First-principles data

We ran transition-state theory on RPBE with r2SCAN+rVV10's prefactor on a single Co adatom on Cu(111) with 0.25 ML In substituted into the top layer (remark: not checked against measurements; the added element's arrangement is assumed; the prefactor is assumed, and may be tenfold off) and found that its atomic exchange rate per path, adatom with surface atom, at 25 °C is 6.5 s⁻¹, its atomic exchange rate per path, adatom with surface atom, at 100 °C is 1500 s⁻¹, its atomic exchange rate per path, adatom with surface atom, at 250 °C is 690000 s⁻¹ and its atomic exchange rate per path, adatom with surface atom, at 400 °C is 2.1e+07 s⁻¹.